Formula  Symmetry  Theory  Result
PbMoP$_{2}$O$_{8}$  C2/c  r2SCAN+U  nearest neighbours (P–O) 1.51 Å; nearest neighbours (Mo–O) 1.85 Å; nearest neighbours (Pb–O) 2.39 Å
C$_{8}$H$_{23}$Cl$_{2}$N$_{3}$V  Cc  r2SCAN+rVV10  nearest neighbours (N–H) 1.02 Å; nearest neighbours (H–C) 1.09 Å; nearest neighbours (N–C) 1.44 Å; nearest neighbours (N–V) 1.63 Å; nearest neighbours (V–Cl) 2.35 Å